With r²SCAN+rVV10, we obtain for the reaction O-Zr(NMe2)3* + H2O → O-Zr(NMe2)2(OH)* + HNMe2 (co-reactant's ligand exchange; following O-H* + Zr(NMe2)4 → O-Zr(NMe2)3* + HNMe2; the grafted Zr is bonded to two O of the surface) on hydroxylated monoclinic ZrO2(-111), with 4.5 bridging OH per nm² (1.33 nm² cell) a q$_{Bader}$ of the reacting Zr atom at the TS of 2.50 e, a q$_{Bader}$ of the reacting N atom at the TS of -1.24 e, a q$_{Bader}$ of the reacting O atom at the TS of -1.23 e and a q$_{Bader}$ of the reacting H atom at the TS of 0.58 e. With TASK on r²SCAN geometries, we obtain for ZnO (P63mc) with Br on 2.78% of the O sites (1.2×10²¹ cm⁻³) (periodic array of neutral dopants, at the undoped r2SCAN lattice, no spin-orbit coupling) (remark: the same calculation in HSE06 missed its lab check) a theoretical energy gap change due to doping, between the band edges of host character of -0.047 eV. Calculations on adsorbed Cl$_{2}$ on the O-terminated TiN(111) surface, where O fully occupies the next N layer and every third O carries one H (adsorbed without dissociation, 1.08/nm²) with rev-vdW-DF2 (remark: not checked against measurements; an idealized termination; at best metastable, as a reacted form is lower in r2SCAN+rVV10) yield an adsorption energy, negative when adsorption is favourable of -0.46 eV. With r²SCAN, we obtain for an O atom (bonded to 2 In and 1 Ga; 3.18 Å from the defect) at interstitial H (charge +1; as a hydroxyl; nearest metals In at 2.6 Å, In at 2.6 Å, In at 3.0 Å, Ga at 3.0 Å and Zn at 3.3 Å) in low-density amorphous InGaZnO$_{4}$ (4.75 g/cm³) (remark: such values missed their lab check; a learned potential made the glass; the sign means little, as η is near 1) a nuclear quadrupole coupling constant C_Q of ¹⁷O of -5.55 MHz and an EFG asymmetry parameter η of 0.91.